Computed values

We ran r²SCAN on the (3̄11) twin plane in monoclinic HfO₂ (remark: from thin grains and few k-points, so it can be tenths of an eV off; the two grains' band edges are offset, which narrows the gap) and found that its highest occupied level relative to the bulk valence band maximum is 0.16 eV and its lowest empty level relative to the bulk conduction band minimum is -0.17 eV.

We ran PBEsol on the Σ9 (111)/(-1-15)[1-10] asymmetric tilt grain boundary in diamond-cubic Si (remark: from thin grains and few k-points, so it can be tenths of an eV off) and found that its highest occupied level relative to the bulk valence band maximum is -0.10 eV and its lowest empty level relative to the bulk conduction band minimum is 0.04 eV.

When the Σ33 (225)[1-10] symmetric tilt grain boundary in rock-salt MgO is calculated with PBEsol (remark: from thin grains and few k-points, so it can be tenths of an eV off; the two grains' band edges are offset, which narrows the gap), the highest occupied level relative to the bulk valence band maximum is 0.50 eV and the lowest empty level relative to the bulk conduction band minimum is -1.28 eV.

We ran r²SCAN on the Σ9 (114)[1-10] symmetric tilt grain boundary in diamond-cubic C (remark: from thin grains and few k-points, so it can be tenths of an eV off; a lower structure may exist; the cell has a built-in field) and found that its highest occupied level relative to the bulk valence band maximum is -0.45 eV and its lowest empty level relative to the bulk conduction band minimum is -0.40 eV.

We ran r²SCAN on the Σ7 (321)[-111] symmetric tilt grain boundary in diamond-cubic Ge (remark: from thin grains and few k-points, so it can be tenths of an eV off) and found that its highest occupied level relative to the bulk valence band maximum is -0.07 eV and its lowest empty level relative to the bulk conduction band minimum is -0.04 eV.

We ran PBEsol on the (100) twinning boundary in the β polymorph of Ga₂O₃ (remark: from thin grains and few k-points, so it can be tenths of an eV off) and found that its highest occupied level relative to the bulk valence band maximum is 0.00 eV and its lowest empty level relative to the bulk conduction band minimum is 0.02 eV.